According to PBEsol ΔSCF on r2SCAN+rVV10 geometries, a surface O atom (bonded to H and Si, and to Al of the adsorbate; 0.1 Å below the adsorbate-free surface's top heavy atom) beside the adsorbed product of the step O-AlMe(OiPr)* + O3 → O-AlMe(OCMe2-OOOH)* (earlier: AlMe2(OiPr) monomer binds at O-H and loses Me as CH4) on SiO2(101) (α-cristobalite, single SiOH: 4.9 nm⁻²) (surface coverage 0.61 nm⁻²) (remark: its lab check passed, but had no case like this; the product may have lower forms) has a BE(O 1s) relative to E_vac of the surface prior to adsorption (single-line experimental calibration) of 539.79 eV and an EB(O 1s) − EB(substrate O 1s) of 1.85 eV.